Simulation summary

RbNa₃S₂ [C2/m] | r²SCAN+rVV10 | electron mass (along b): 0.33 m_e | electron mass (at 14° from [10−1]): 0.36 m_e | electron mass (at 13° from [101]): 0.40 m_e
Eu₂Mo₂O₇ [R-3m], 151Eu Mössbauer spectroscopy | r2SCAN meta-GGA | mean isomer shift against EuF3: -3.8 mm/s
Ca₃Ge₂Si₂ [C2/m] | r2SCAN meta-GGA | resistivity times mean free path along worst axis: 75.3 ×10⁻¹⁶ Ω m²
Ca2MgPd2Ga5 [P4/mbm] | r2SCAN meta-GGA | reflectance (450 nm): 63 % | reflectance (550 nm): 68 % | reflectance (633 nm): 66 % | reflectance (650 nm): 67 %
C₆H₁₂O₁₂·2H₂O [P-1] | r²SCAN+rVV10 | energy above hull: 124 meV/atom | cohesive energy: 4.36 eV/atom | density: 2.01 g/cm³
La2Pd2In [Immm] | r2SCAN meta-GGA | states at the Fermi level: 0.70 per eV per atom
Sc₅Ag₄Al [P4/mmm] | r2SCAN meta-GGA | shear modulus: 36.3 GPa | Young's modulus: 95.8 GPa | Poisson ratio: 0.32 | density: 5.72 g/cm³ | hydrostatic bulk modulus: 87.6 GPa | universal anisotropy index: 1.4
CaCu2SnS4 [I-42m] | r2SCAN meta-GGA | band centre from the valence band top (filled shells, S 3p): -3.60 eV
La2CoGe [P21/m] | r2SCAN meta-GGA | states at the Fermi level per eV per atom of its element (La 5d): 0.69 | states at the Fermi level per eV per atom of its element (La 4f): 0.070 | states at the Fermi level per eV per atom of its element (Co 3d): 0.48 | states at the Fermi level per eV per atom of its element (Ge 4s): 0.025 | states at the Fermi level per eV per atom of its element (Ge 4p): 0.33
Cu(BF₄)F [P4/n] | HSE06 hybrid DFT | sizes of the largest moments within atomic spheres (Cu): 0.83 μB
V2H [I41/amd] | r2SCAN meta-GGA | states at the Fermi level per eV per atom of its element (V 3d): 0.97 | states at the Fermi level per eV per atom of its element (H 1s): 0.010
Hf₂FeGa₃ [P6₃/mmc] | r2SCAN meta-GGA | volume: 16.0 Å³ per atom
Mg₃Pd₂Ga₂ [R-3m] | r2SCAN meta-GGA | width of hyperbolic range: 0.21 eV | mean interband ε2 from 800 to 2500 nm: 26
BaTm₂CoO₅ [Pnma] | r²SCAN+U | volume: 13.3 Å³ per atom
C₈H₂₀AuClN₄O₂ [C2/c] | r²SCAN+rVV10 | quadrupole coupling size (Cl): 5.32 MHz | highest NQR line (Cl): 2.94 MHz
FeNiRh₄In₂ [P4/mmm] | r2SCAN meta-GGA | nearest neighbours (Fe–Rh): 2.67 Å | nearest neighbours (Rh–In): 2.67 Å | nearest neighbours (Ni–Rh): 2.68 Å
IrSiS [P2₁] | r²SCAN with spin–orbit coupling | valence spin splitting: 56 meV | conduction spin splitting: 46 meV | conduction spin splitting coefficient α: 0.35 eV Å
La₅IrS₄ [I4/mmm] | r²SCAN+rVV10 | interband ε2 (0.5 eV): 59 | interband ε2 (0.75 eV): 26 | interband ε2 (1 eV): 14 | interband ε2 (1.25 eV): 7.2 | interband ε2 (1.5 eV): 7.0 | interband ε2 (2 eV): 4.6
TiTaMo [C2/m] | r2SCAN meta-GGA | quadrupole coupling size (Ta): 119 MHz | highest NQR line (Ta): 25.1 MHz | field gradient Vzz (Mo): -1.18 ×10²¹ V/m² | field gradient's asymmetry (Mo): 0.43 | quadrupole coupling size (Mo): 0.629 MHz | highest NQR line (Mo): 0.183 MHz
Co₅CuGa₆ [P2/m] | r2SCAN meta-GGA | resistivity times mean free path along worst axis: 31.3 ×10⁻¹⁶ Ω m²
SrSnS2 [P4/mmm] | r²SCAN+rVV10 | mean Bader charge (Sr): 1.52 e | mean Bader charge (Sn): 1.01 e | mean Bader charge (S): -1.26 e
Pd₄Pt₁₅Ag [P4/mmm] | r2SCAN meta-GGA | electrons per atom (filled shells, Pd 4d): 9.2 | band centre from the Fermi level (filled shells, Pd 4d): -2.82 eV | electrons per atom (filled shells, Pt 5d): 8.9 | band centre from the Fermi level (filled shells, Pt 5d): -3.23 eV | electrons per atom (filled shells, Ag 4d): 9.8 | band centre from the Fermi level (filled shells, Ag 4d): -4.39 eV
Ba2MnCrO6 [C2/m] | HSE06 hybrid DFT | theoretical band gap: 2.37 eV
V₂Pt₃ [I4/mmm] | r2SCAN meta-GGA (remark: metallic, and in good metals electrons carry most of the heat) | bulk over shear modulus: 1.97 | longitudinal sound speed: 4.90 km/s | transverse sound speed: 2.69 km/s | mean sound speed: 3.00 km/s | Debye temperature: 367 K | minimum lattice thermal conductivity: 0.97 W/(m K)
La₂CoAuN [P4/mmm] | r2SCAN meta-GGA | permittivity at 633 nm (ε1): -2.4 | permittivity at 633 nm (ε2): 16
scheelite-type rubidium pertechnetate | r2SCAN meta-GGA | mean electron mass: 3.60 electron masses
Sr₂Ag₄In₃ [Cmce] | r2SCAN meta-GGA | electrons per atom (filled shells, Ag 4d): 9.8 | band centre from the Fermi level (filled shells, Ag 4d): -5.08 eV | electrons per atom (filled shells, In 5s): 1.4 | band centre from the Fermi level (filled shells, In 5s): -5.53 eV | electrons per atom (filled shells, In 5p): 2.7 | band centre from the Fermi level (filled shells, In 5p): -2.33 eV
Na2YInBr6 [R3] | r²SCAN+rVV10 shifted to the HSE06 gap | refractive index at 589 nm (across c): 1.96 | refractive index at 589 nm (along c): 1.95
La₄AuTeSe₂ [P2/m] | r²SCAN+rVV10 | plasma frequency: 2.58 eV | rms Fermi velocity: 3.12 ×10⁵ m/s | resistivity times mean free path: 25.5 ×10⁻¹⁶ Ω m² | lowest plasma frequency: 2.11 eV | highest plasma frequency: 3.11 eV | resistivity times mean free path along best axis: 17.9 ×10⁻¹⁶ Ω m²
Rb₃Nd₂TbS₆ [C2/m] | r²SCAN+rVV10 shifted to the HSE06 gap (remark: 4f levels left out) | onset of direct absorption at 1 per μm: 3.64 eV | theoretical onset above band gap: 0.50 eV | onset of direct absorption at 10 per μm: 3.74 eV | direct absorption at 589 nm: 0.00 per μm | efficiency of an ideal solar cell 0.5 μm thick by direct absorption: 0.7 %
FrKSe₅ [Cm] | r²SCAN+rVV10 | energy above hull: 30 meV/atom | density: 4.84 g/cm³ | formation energy with spin-orbit coupling: -0.673 eV/atom
α-tantalum hemicarbide [P-3m1] | r2SCAN meta-GGA | interband ε2 (0.5 eV): 37 | interband ε2 (0.75 eV): 42 | interband ε2 (1 eV): 36 | interband ε2 (1.25 eV): 29 | interband ε2 (1.5 eV): 24 | interband ε2 (2 eV): 20